First-principles data

Calculations on WAsBr [P3m1] with PBE+D3(BJ) yield a DOS within ~0.4 eV of E$_{F}$ of 0.447 states/eV per atom and a total energy with respect to the P63mc-ordered phase of 134.4 meV atom⁻¹.

Calculations on ordered Mo$_{0.5}$W$_{0.5}$O$_{2}$ [Pc] (cell parameters taken from HfWO$_{4}$) with DFT-PBEsol yield a DOS within ~0.4 eV of E$_{F}$ of 0.695 states/eV per atom.

With r2SCAN+D3(BJ), we obtain for AlP$_{5}$N$_{6}$ [P$\bar{6}$m2] a DOS within ~0.4 eV of E$_{F}$ of 0.260 states/eV per atom.

Calculations on β-Fe$_{2}$PO$_{5}$ with DFT-PBEsol (remark: doubtful) yield a DOS within ~0.4 eV of E$_{F}$ of 0.295 states/eV per atom.

Calculations on NiCo2Se4 [Fd-3m] (-3% biaxial strain in the (001) plane, other dimensions held) with DFT (r2SCAN) yield a DOS within ~0.4 eV of E$_{F}$ of 0.417 states/eV per atom.

With PW91, we obtain for CsK$_{2}$ [P6$_{3}$/mmc] ((0001) plane strained biaxially by -3%) a DOS within ~0.4 eV of E$_{F}$ of 0.820 states/eV per atom.

Calculations on dicopper tin trisulfide (Cu$_{2}$SnS$_{3}$) [Cm] with DFT (LDA) yield a DOS within ~0.4 eV of E$_{F}$ of 0.348 states/eV per atom.

With DFT (r2SCAN), we obtain for MoSeO$_{4}$ [P2/m] (under 7.5 GPa) a DOS within ~0.4 eV of E$_{F}$ of 0.278 states/eV per atom and a largest atomic spin magnetic moment of 1.363 μB.